[HSE06 hybrid DFT] Sn2H4O2SSe (Pc): computed E_gap = 3.1 eV
[vdW-DF2] Mn2NiZnC (P4/mmm): DOS near EF (about ±0.2 eV) = 0.829 states/eV per atom, near-EF spin polarization = -53.61 %, largest atomic spin magnetic moment = 2.158 μ_B